| Crystal | Case | Method | Remark | Result |
|---|---|---|---|---|
| second intermediate in the aqueous cleavage of the Al-O bond of Al(OH)2(H2O)-OSi(OH)3 (a cluster model of a silicate of Al) by HF2⁻ with NH4⁺ | 3 further explicit waters, etchant at 1 mol/L, its parts already together, a path on which the metal first binds the new group; at this point: with the bond whole and a new group other than water on the metal | B3LYP-D4/C-PCM | - | length of the Al–O bond to the leaving group 1.727 Å |
| the second transition state in the aqueous cleavage of the Al-O bond of Al(OH)2(H2O)-OSi(OH)3 (a cluster model of a silicate of Al) by HF | 3 further explicit waters, etchant at 1 mol/L, a path on which the metal first binds the new group; at this point: H transfer | B3LYP-D4/C-PCM | - | length of the Al–O bond to the leaving group 1.903 Å; imaginary frequency magnitude 514 cm^-1 |
| transition state in the aqueous cleavage of the Al-O bond of Al(OH)F(H2O)-OAl(OH)2(H2O) (a cluster model of Al2O3) by OH⁻ | 3 further explicit waters, etchant at 1 mol/L, hydrolysis; at this point: Al-O breaks | B3LYP-D4/C-PCM | - | length of the Al–O bond to the leaving group 2.667 Å; imaginary frequency magnitude 101 cm^-1 |
| gaseous AlOBr | name: bromooxoaluminium | ωB97X-D3(BJ) | - | Al–O separation 1.591 Å; Al–Br separation 2.202 Å; bromine–aluminum–oxygen angle 180 degrees |
| transition state in the aqueous cleavage of the Al-O bond of AlF2(H2O)-OAl(OH)2(H2O) (a cluster model of Al2O3) by OH⁻ | 3 further explicit waters, etchant at 1 mol/L, hydrolysis; at this point: Al-O breaks | B3LYP-D4/C-PCM | - | length of the Al–O bond to the leaving group 2.658 Å; imaginary frequency magnitude 95 cm^-1 |
| intermediate of the gas-phase ligand exchange Rh(C2H4)2(acac) + Al(CH3)3 → Rh(C2H4)2(CH3) + Al(acac)(CH3)2 | singlet, with both the old and the new bonds; acac: acetylacetonate | ωB97X-D3(BJ) | - | distance between the Al and O atoms that become bonded in the reaction 1.84 Å; MBO of the Al–O bond that forms in the reaction 0.68 |
| gas-phase reaction Al(CH3CH(CH3)O)(CH3)2 + SiF(OH)(OSiH3)2 → Al(OSiF(OSiH3)2)(CH3CH(CH3)O)(CH3) + CH4 | second reactant: a molecular model of a silanol beside a fluoride; surface modeled: silica | ωB97X-D3(BJ) | the new group bends back onto the metal, which a surface may not allow | interatomic distance R(Al-O) of the newly created bond in the first product 1.72 Å; Mayer bond order between the newly bonded Al and O atoms in the first product 1.04; Al Hirshfeld charge (first product) 0.59 e |
| transition state in the aqueous cleavage of the Al-O bond of [Al(OH)3-OSi(OH)3]⁻ (a cluster model of a silicate of Al) by OH⁻ | 3 further explicit waters, etchant at 1 mol/L, hydrolysis; at this point: Al-O breaks | B3LYP-D4/C-PCM | continuum solvation is poor at so high a charge | length of the Al–O bond to the leaving group 2.578 Å; imaginary frequency magnitude 115 cm^-1 |